According to rev-vdW-DF2, the CCH(O)CH2CH2CCHCHCH ring adsorbed on Rh(100) has a net Bader charge on the adsorbate of -0.82 e, a work function change on adsorption (one adsorbate per 1.16 nm²) of -0.95 eV and a highest harmonic wavenumber of the adsorbate of 3049 cm-1.

At the rev-vdW-DF2 level, atomic H adsorbed on Al/Rh-terminated RhAl(110) precovered with 8.9 CH3 per nm² (1.01 nm² cell) shows a net Bader charge on the adsorbate of -0.30 e, a work function change on adsorption of -0.07 eV and a highest harmonic wavenumber of the adsorbate of 1390 cm-1.